Simulation summary

r2SCAN+rVV10 run on α-cristobalite SiO2(101) with 4.9 single silanols per nm², reaction O-Ga(NMe2)2* + H → O-Ga(NMe2)* + HNMe2 (ligand's removal by a hydrogen atom; following O-H* + Ga(NMe2)3 → O-Ga(NMe2)2* + HNMe2; the grafted Ga is bonded to one O and one OH of the surface), 1.63 nm² cell (remark: not checked against measurements; the saddle may be that of another motion) finished: activation barrier relative to the adsorbed state = 0.12 eV, TS energy vs. separated reactants = 0.01 eV, energy barrier of the reverse surface reaction, from adsorbed products = 1.77 eV, energetic span of the reaction path, desorption included (largest rise from any state to a later one) = 0.96 eV